| Crystal | Symmetry | Case | Theory | Remark | Result |
|---|---|---|---|---|---|
| tetragonal ordered Na2Se0.5S0.5 | #123 | - | PBEsol | - | lattice thermal conductivity (κxx + κyy + κzz)/3 at 300 K 3.579 W/(m K); phonon thermal conductivity perpendicular to the c-axis at 300 K 3.681 W/(m K); lattice contribution to the c-axis thermal conductivity at 300 K 3.375 W/(m K); average lattice thermal conductivity of the isotopically pure crystal at 300 K 3.605 W/(m K) |
| rhombohedral In2Al5Sb7 | #160 | - | r2SCAN+D4 | - | atomic volume 31 A^3/atom |
| HgCd3S3Se | R3m | - | B3LYP | - | B0 50 GPa |
| BeHg6Te7 | R3m | - | r2SCAN | without LO-TO splitting | highest phonon wavenumber at q = 0 (without LO–TO splitting) 460 cm^-1 |
| rhombohedral KBiSe2 | #160 | P = 3 GPa | r2SCAN | - | low-frequency dielectric constant 29 |
| WIr5 | Cmmm | - | r2SCAN | - | lowest optical-branch frequency at the BZ center (negative for an imaginary mode) 98.88 cm^-1 |
| monoclinic ordered La3As1.5P0.5 | #8 | +1.5% axial strain in the [100] direction | HISS | - | electronic density of states near the Fermi level (within about 0.2 eV) 0.430 states/eV per atom; elastic strain energy 1.371 meV per atom; σ_uniaxial (tensile > 0) 0.854 GPa |
| rhombohedral BaIrNiCu | #160 | - | HSE06 | - | electronic density of states near the Fermi level (within about 0.2 eV) 0.268 states/eV per atom; average vF 5.554 10⁵ m/s |